{"formula": "tetragonal GeP", "sg": "I4mm", "xc": "G₀W₀@r2SCAN", "lifetime of electrons at 2 eV by G0W0 [fs]": 19.7, "inelastic mean free path of electrons at 2 eV by G0W0 [nm]": 16.7, "inelastic mean free path of electrons at 5 eV by G0W0 [nm]": 3.6, "lifetime of holes at 2 eV by G0W0 [fs]": 14.7, "inelastic mean free path of holes at 2 eV by G0W0 [nm]": 13.6}
{"formula": "TlSn2TeSe2", "sg": "Imm2, no. 44", "xc": "r2SCAN", "net moment [μB/atom]": 0.00}